Hg2Zn2Se2TeS (space group P3m1), m/n superlattice, m = 1, n = 1 by PET-OMat-S+D3(BJ) (machine-learned potential) → enthalpy of formation -0.34 eV per atom
Ni2Cu2AlIn (space group P3m1), 1 + 1 superlattice by RPBE (remark: doubtful: it includes the strain energy of another functional's geometry) → enthalpy of formation 0.12 eV per atom
Mo6SiGe (space group F4132), m/n superlattice, m = 2, n = 2 by PET-OMat-S (machine-learned potential) → enthalpy of formation -0.25 eV per atom
TiNbRu4Al2 (space group P4/mmm), m/n superlattice, m = 1, n = 1 by GGA-PBE → enthalpy of formation -0.67 eV per atom
HfZr2MoC2N2 (space group Cm), 1 + 1 superlattice by MACE-MPA-0 (machine-learned potential) → enthalpy of formation -0.76 eV per atom
BiRuO3 (space group R3c) by r²SCAN (remark: doubtful: it includes the strain energy of another functional's geometry) → enthalpy of formation -1.09 eV per atom
CeHfO4 (space group P4/mmm), m/n superlattice, m = 1, n = 1 by GGA-PBEsol → enthalpy of formation -3.45 eV per atom
PbSiGe2 (space group P3m1) by GGA-PBE (remark: doubtful: it includes the strain energy of another functional's geometry) → enthalpy of formation 0.27 eV per atom
Li2Al3Ag3 (space group Pmmm), 1 + 1 superlattice by GGA-PBEsol → enthalpy of formation -0.19 eV per atom
Pt2GeSi (space group Pmc21) by PET-OMAD-S (machine-learned potential) → enthalpy of formation -0.61 eV per atom
ZrMoN2 (space group P-6m2) by GGA-PBE → enthalpy of formation -0.91 eV per atom
HfTiCO (space group R3m) by r²SCAN → enthalpy of formation -1.98 eV per atom